DFT results

| compound | case | functional | remark | result |
|---|---|---|---|---|
| reaction Rh(cod)* → Rh(cyclo[CH2CH2CHCHCH2CHCHCH])* + H* on Rh(111) | cod: 1,5-cyclooctadiene | optB88-vdW//rev-vdW-DF2 | this method puts whole depositions too far uphill | reaction energy (each species adsorbed separately) 0.18 eV |
| α-cristobalite SiO2(101) with 4.9 single silanols per nm² | reaction O-AlMe(OiPr)* → O-AlMe(OH)* + MeCH=CH2 (alkene elimination; following O-H* + AlMe2(OiPr) → O-AlMe(OiPr)* + CH4; the grafted Al is bonded to one O and one OH of the surface), 1.63 nm² cell | r2SCAN+rVV10 | not checked against measurements | reaction energy (to the separated products) 1.50 eV; reaction energy (to the separated products, at the best site found) 0.94 eV; reaction energy (to the adsorbed products, before desorption) 0.96 eV; desorption energy of the gaseous product 0.54 eV |
| a-Si3N4 with 4.3 NH2/nm² and 4.3 NH/nm² | reaction N-H* + Ru(C6H6)(chd) → N-Ru(C6H6)(chd·H)* (Ru(C6H6)(chd) = (benzene)(1,3-cyclohexadiene)ruthenium), 1.16 nm² cell | ωB97M-V//r2SCAN+rVV10 | not checked against measurements; its edge-sharing tetrahedra may be unusually reactive; one patch of a glass that a learned potential made; other bonds change too; the slab has a lower form | reaction energy (from the separated reactants to the adsorbed products) 0.07 eV |
| clean TiN(100) | reaction [C2H6N]* + Mo(PhEt)2 → [C2H6N]Mo(PhEt)* + PhEt (Mo(PhEt)2 = bis(ethylbenzene)molybdenum) at a full inhibitor layer of bis(dimethylamino)dimethylsilane (bound by SiMe2(NMe2)2 → SiC4H12N* + C2H6N*; 1.1 per nm²), less one molecule per cell,, 1.78 nm² cell | optB88-vdW//r2SCAN+rVV10 | not checked against measurements; a structure isn't fully relaxed; the separated products may be too high | reaction energy (from the separated reactants to the separated products) -0.72 eV |
| amorphous MoO3 with 4.1 OH/nm² (model of the native oxide on Mo) | reaction [C6H5N]H* + Hf(NMe2)4 → [C6H5N]Hf(NMe2)3* + HNMe2 (Hf(NMe2)4 = tetrakis(dimethylamido)hafnium) at a full inhibitor layer of aniline (bound by aniline + OH* → C6H6N* + H2O; 2.7 per nm²), less one molecule per cell,, 1.46 nm² cell | rev-vdW-DF2//r2SCAN+rVV10 | not checked against measurements; one patch of a glass that a learned potential made | reaction energy (from the separated reactants to the adsorbed products) -1.27 eV; reaction energy (from the separated reactants to the separated products) -0.68 eV |
| reaction RuF5* + AlCl3* → AlCl3F* + RuF4* on the Al-terminated RuAl(100) surface | - | optB88-vdW//rev-vdW-DF2 | this method puts whole depositions too far uphill | reaction energy (each species adsorbed separately) -2.23 eV |
| bare W(110) | reaction Mo(CO)6 → Mo(CO)5* + CO* at a full inhibitor layer of CF3COOH (bound by CF3COOH → C2OF3* + O* + ½ H2; 3.4 per nm²), 1.48 nm² cell | r2SCAN+rVV10 | not checked against measurements; the inhibitors move aside, over an unknown barrier | reaction energy (from the separated reactants to the adsorbed products) -0.83 eV |
| the reaction Mo(HN(CH3)2)N* → MoN* + HN(CH3)2* on Mo/N-terminated β-Mo2N(001) | - | optB88-vdW//rev-vdW-DF2 | this method puts whole depositions too far uphill; the program warned about an electronic state | reaction energy (each species adsorbed separately) 0.26 eV |
| CHC(C)C* → CCC* + CH* on Ru(10-15) | - | rev-vdW-DF2 | not checked against measurements | reaction energy (each species adsorbed separately) -0.85 eV |
| clean Si(001)-(2×1) surface | reaction Sb (second layer) + Si (top layer) → Sb (top layer) + Si (second layer) (direct exchange between the top two layers; the two bonded atoms swap places directly, with no adatom or vacancy to help), 2.36 nm² cell | RPBE//r2SCAN+rVV10 | not checked against measurements; a bare dimer is flat rather than buckled in some state | reaction energy -1.13 eV |
| dissociation of adsorbed MoOF into adsorbed MoO and F on Mo(111) | - | optB88-vdW//rev-vdW-DF2 | this method puts whole depositions too far uphill | reaction energy (each species adsorbed separately) 0.24 eV |
| H-terminated Si(100)-(2×1) (one H per dimer atom) | etch step (*O)2(*SiH)SiH + H2O2(g) → (*O)(*SiH)SiH(OH) + *OOH (H2O2 breaking the Si-O back bond; O inserted in two of its back bonds), 1.18 nm² cell | RPBE//r2SCAN+rVV10 | not checked against measurements | reaction energy (from the separated reactants to the product) 0.30 eV |
| dissociation of BH2OCH(CH2N(CH3)2)(CH3)* into dmap* and BH2* on the Cu(111) surface | dmap: 1-dimethylamino-2-propoxide | RPBE//rev-vdW-DF2 | not checked against measurements | reaction energy (each species adsorbed separately) 0.98 eV |
| BCl* dissociation to B* and Cl* on the Ir(111) surface | - | RPBE//rev-vdW-DF2 | not checked against measurements | reaction energy (each species adsorbed separately) 0.99 eV |
| cyclo[CH(SiI)CHCHCHCH]* -> (Cp)* + SiI* on Si-terminated TaSi2(10-12) | - | rev-vdW-DF2 | not checked against measurements | reaction energy (each species adsorbed separately) -0.05 eV |
| H2O(a) + O(a) → 2 OH(a) step on the RhAl(110) slab with both Al and Rh in the terminating layer | - | rev-vdW-DF2 | not checked against measurements | reaction energy (each species adsorbed separately) -0.27 eV |
| N2(ads) → 2 N(ads) on mixed-terminated (Co/Si) CoSi(100) | - | r2SCAN+rVV10//rev-vdW-DF2 | not checked against measurements; the energy of spin polarization is rev-vdW-DF2's; the slab's lower magnetic state isn't used | reaction energy (each species adsorbed separately) 0.66 eV |
| surface reaction Ta(NH2)F3* → TaF3* + NH2* on the N termination of ε-phase TaN(10-11) | - | rev-vdW-DF2 | this method puts whole depositions too far uphill | reaction energy (each species adsorbed separately) -0.30 eV |
| *COOH → *CO2 + *H on the Al/Ir-terminated IrAl(110) facet | - | rev-vdW-DF2 | not checked against measurements | reaction energy (each species adsorbed separately) 0.05 eV |
| bare Pt(111) | reaction [C6H15O3Si]* + Ru(tmm)(CO)3 → [C6H15O3Si]Ru(tmm)(CO)2* + CO (Ru(tmm)(CO)3 = tricarbonyl(trimethylenemethane)ruthenium) at a full inhibitor layer of trimethoxy(propyl)silane (bound by Si(nPr)(OMe)3 → SiC6H15O3* + ½ H2; 1.8 per nm²), 1.67 nm² cell | r2SCAN+rVV10 | not checked against measurements | reaction energy (from the separated reactants to the adsorbed products) 0.88 eV; reaction energy (from the separated reactants to the separated products) 1.10 eV |
| I atom transfer from adsorbed SiF3I to the Si-terminated (112) surface of tetragonal MoSi2, leaving SiF3* | - | RPBE//rev-vdW-DF2 | not checked against measurements | reaction energy (each species adsorbed separately) -1.41 eV |
| AlH2(CH3)* → AlH(CH3)* + H* on the Al-terminated θ-CuAl2(001) surface | - | RPBE//rev-vdW-DF2 | this method puts whole depositions too far uphill | reaction energy (each species adsorbed separately) 0.15 eV |
| m-HfO2(-111) chlorinated to 9.2 Cl per nm² | ligand transfer Cl* + CH3COOH → CH3COO* + HCl, which hands CH3COO to a top Hf atom (originally bonded to 4 O and 3 Cl), 1.31 nm² cell | HSE06-D3(BJ)//r2SCAN+rVV10 | not checked against measurements; a far lower form of the product probably exists; includes the strain of a crowded layer; the product has a lower form | reaction energy (from the separated reactants to the separated products) 0.18 eV; desorption energy of the gaseous product 0.36 eV |
| reaction Ni(iPr-dad)* → Ni(CH3CH(CH3)NCHCNCH(CH3)CH3)* + H* on Si-terminated NiSi2(111) | iPr-dad: 1,4-diisopropyl-1,4-diazabutadiene | rev-vdW-DF2 | this method puts whole depositions too far uphill | reaction energy (each species adsorbed separately) 0.43 eV |
| Si4O5N2 in non-crystalline form | reaction Si-O + HF → Si-F + H-O of one molecule with one Si-O bond, at one 1.65 Å bond picked for a low product, with the attacked Si bonded to 2 O and 2 N, and the leaving O to 2 Si at an angle of 91° to the bond | r2SCAN+rVV10 | this method missed its lab check on reaction energies; a learned potential made the glass; the attacked bond doesn't fully break | reaction energy (from the free gas and the empty glass, negative if favourable) -1.60 eV |
| otherwise H-passivated Si(110) surface | reaction Ge2H5* → GeH* + GeH4(g) (elimination from an adsorbed fragment; the group's GeH3 leaves with one of its own H atoms) at two bonded surface atoms (Ge-Ge2H5 and Ge-H), 1.25 nm² cell | rev-vdW-DF2//r2SCAN+rVV10 | not checked against measurements | reaction energy (to the separated products) 1.32 eV |
| *CH3CHO → *CH3CO + *H on the Al/Co-terminated CoAl(110) facet | - | optB88-vdW//rev-vdW-DF2 | not checked against measurements | reaction energy (each species adsorbed separately) -0.59 eV |
| amorphous Al2O3 surface with an OH density of 7.2 nm⁻² | reaction [C2H3O2]* + Ru(tmm)(CO)3 → [C2H3O2]Ru(tmm)(CO)2* + CO (Ru(tmm)(CO)3 = tricarbonyl(trimethylenemethane)ruthenium) at a full inhibitor layer of acetic acid (bound by AcOH + OH* → C2H3O2* + H2O; 5.4 per nm²), 1.11 nm² cell | rev-vdW-DF2//r2SCAN+rVV10 | not checked against measurements; one patch of a glass that a learned potential made; the reference layer relaxed to a lower form; the slab has a lower form | reaction energy (from the separated reactants to the adsorbed products) 0.74 eV; reaction energy (from the separated reactants to the separated products) 0.89 eV |
| *CH3CH2NHCH3 → *CH3NHCH2CH2 + *H on the Ni/Si-terminated NiSi(111) facet | - | r2SCAN+rVV10//rev-vdW-DF2 | not checked against measurements | reaction energy (each species adsorbed separately) -0.64 eV |
| splitting of W(CH2)(CH3)5* into W(CH3)5* and CH2* on the tetragonal WSi2(112) surface with silicon as the outermost layer | - | RPBE//rev-vdW-DF2 | this method puts whole depositions too far uphill; the surface itself rearranges | reaction energy (each species adsorbed separately) 0.17 eV |
| otherwise clean Si(001)-(2×1) with one subsurface P atom directly below the reaction site | reaction Cl* + H* → HCl(g) (recombinative desorption) at neighbouring atoms of two dimers in one row (Si-Cl and Si-H), 2.36 nm² cell | rev-vdW-DF2//r2SCAN+rVV10 | not checked against measurements | reaction energy (to the separated products) 2.63 eV |
| hydroxylated m-ZrO2(-111) with 4.5 bridging OH/nm² | reaction O-H* + Ru(EtCp)(NC4H4) → O-Ru(EtCp)* + pyrrole (Ru(EtCp)(NC4H4) = (ethylcyclopentadienyl)(pyrrolyl)ruthenium), 1.33 nm² cell | r2SCAN+rVV10 | not checked against measurements | reaction energy (from the separated reactants to the adsorbed products) -1.05 eV; reaction energy (from the separated reactants to the separated products) 0.06 eV; reaction energy (from the separated reactants to the separated products, with the surface annealed) -0.05 eV; desorption energy of the gaseous product 1.11 eV |